Computed values

Within GGA-PBEsol, atomic chlorine adsorbed on the (100) surface of cubic copper [#225] (surface: vicinal (9 $\bar{1}$ 1), unreconstructed, step direction: [011], terrace width: 11.4 Å, coverage: 1 Cl per 7.6 Å of step, site: terrace center, Cu neighbors: 2 (terrace)) is found to have a height above the unrelaxed terrace of 1.88 Å and a shortest Cl-Cu distance of 2.25 Å.

The Au impurity on the (111) surface of cubic nickel [#225] (unreconstructed (557) slab with close-packed, square-faceted steps and 12.0 Å terraces, Au embedded in the outermost layer on central terrace Ni sites at 7.3 Å intervals parallel to the step) was studied in GGA-PBEsol, where its height above the unrelaxed terrace equals 0.32 Å and its shortest Au-Ni distance equals 2.52 Å.